Simulation summary

An In atom (bonded to 5 O; 2.50 Å from the defect) (the lower in shift of 2 such) at an O vacancy holding two H (charge +2; as one H on metal and a hydroxyl; the missing O was bonded to 2 In and 1 Zn; nearest metals In at 2.1 Å, Zn at 2.1 Å, In at 2.2 Å, Ga at 2.9 Å and Zn at 3.4 Å) in InGaZnO₄ quenched into the amorphous state at 3 K ps⁻¹ was studied in r2SCAN (remark: not checked against measurements; a learned potential made the glass; without the cell's charged background, about 0.2 eV higher per unit of positive charge; with the core hole its sign may differ), where its In 1s BE shift (initial state only) vs. mean In BE of the defect-free film equals 0.52 eV and its In 1s binding energy shift in the initial-state approximation, relative to the same atom without the defect equals 0.60 eV.